Calculations on randomly distributed substitutional Pt on Ni sites in NiSi in Pnma, No. 62 (12.0 per 100 lattice sites, or 24% of the Ni sites) with r2SCAN on PBEsol geometries yield an approximate relative contribution of nickel to the PDOS at EF of 67 %, an approximate relative contribution of silicon to the PDOS at EF of 20 % and an approximate relative contribution of platinum to the PDOS at EF of 13 %.
With r2SCAN on PBEsol geometries, we obtain for randomly placed Pd vacancies in Pd2Si in P-62m (3.2 per 100 lattice sites, or 5% of the Pd sites) an approximate relative contribution of silicon to the PDOS at EF of 17 % and an approximate relative contribution of palladium to the PDOS at EF of 83 %.
Calculations on randomly placed Al vacancies in Cu3Al in Pmmn (6.2 per 100 lattice sites, or 25% of the Al sites) with r2SCAN on PBEsol geometries yield an approximate relative contribution of aluminum to the PDOS at EF of 8 % and an approximate relative contribution of copper to the PDOS at EF of 92 %.
Calculations on randomly located hydrogen interstitial defects (H_i) in Ir in Fm-3m, No. 225 (5.8 per 100 lattice sites) with r2SCAN on PBEsol geometries yield an approximate relative contribution of iridium to the PDOS at EF of 100 % and an approximate relative contribution of hydrogen to the PDOS at EF of 0.0 %.
With r2SCAN on PBEsol geometries, we obtain for amorphous Ru20Si80 (melt-quenched) (remark: not fully relaxed; a learned potential made the glass) an approximate fraction of the projected DOS at the Fermi energy on Ru atoms of 56 % and an approximate fraction of the projected DOS at the Fermi energy on Si atoms of 44 %.
With r2SCAN on PBEsol geometries, we obtain for randomly located oxygen interstitial defects (O_i) in Ti in P6_3/mmc, No. 194 (6.2 per 100 lattice sites) an approximate relative contribution of titanium to the PDOS at EF of 100 % and an approximate relative contribution of oxygen to the PDOS at EF of 0.0 %.
Calculations on randomly distributed substitutional P on Si sites in MoSi2 in I4/mmm, No. 139 (12.2 per 100 lattice sites, or 18% of the Si sites) with r2SCAN on PBEsol geometries yield an approximate relative contribution of molybdenum to the PDOS at EF of 72 %, an approximate relative contribution of silicon to the PDOS at EF of 20 % and an approximate relative contribution of phosphorus to the PDOS at EF of 8 %.
Calculations on randomly distributed substitutional Si on Co sites in CoSi2 in Fm-3m, No. 225 (5.8 per 100 lattice sites, or 17% of the Co sites) with r2SCAN on PBEsol geometries yield an approximate relative contribution of cobalt to the PDOS at EF of 67 % and an approximate relative contribution of silicon to the PDOS at EF of 33 %.